Computed values

Zn4BeSeTe4 (Imm2) by DFT (PBEsol) → static permittivity 11.0
BaSi4O9 (C2), at the lattice parameters of PbSi4O9 by DFT (PBEsol) → static permittivity 10.8
InKF2Cl2 (P4/mmm) by DFT (PBEsol) → static permittivity 11.5
Ga2Cs2BrCl5 (P1) by DFT (PBEsol) → static permittivity 6.1
GaInSe2 (Pmn21) by DFT (PBEsol) (remark: doubtful) → static permittivity 22.7
RbK3F4 (Cmmm) by r2SCAN meta-GGA → static permittivity 5.8
SrAg2S2 (P-3m1) by DFT-LDA (remark: doubtful) → static permittivity 14.2
AgScS2 (P3m1) by r2SCAN meta-GGA → static permittivity 17.4
LuSnSbO6 (P312) by r2SCAN+D3(BJ) → static permittivity 11.6
Na2RbCsS2 (P4mm) by SG4 → static permittivity 9.5
anticotunnite Li2O, +1% [010] uniaxial strain, lateral dimensions fixed by DFT (PBEsol) → static permittivity 14.3; vs expt.: unstrained Li2O (Fm-3m): static permittivity = 8.8 (polycrystal, 298 K)
KBiO2 (C2/c) by DFT (PBEsol) → static permittivity 13.1
Al2ScRhS6 (R-3) by r2SCAN meta-GGA → static permittivity 17.3
Na3ClBr2 (P-3m1), 0.5 GPa by DFT (PBEsol) → static permittivity 6.1
TaLi3S3Te (R3m) by DFT (PBEsol) → static permittivity 4.4
CsRb2KS2 (P-4m2) by DFT (PBEsol) → static permittivity 6.7
GaCu2BS4 (I-4) by DFT (PBEsol) → static permittivity 10.5
Zn2Mg2SSe3 (Pmm2) by DFT (PBEsol) → static permittivity 8.6
ThLiNSe (R-3m) by DFT (PBEsol) → static permittivity 16.5
ZnSiGeO5 (C2/c) by r2SCAN meta-GGA → static permittivity 9.7
MgCa2O3 (P-3m1) by SG4 → static permittivity 14.6
InGaP2 (Cmmm) by N12 → static permittivity 11.4
BiYRb2Te4 (P2/m) by r2SCAN meta-GGA → static permittivity 19.5
Al5GaPAs5 (P3m1), biaxial ε_∥ = +2.4%, (0001) plane by DFT (PBEsol) (remark: doubtful) → static permittivity 12.4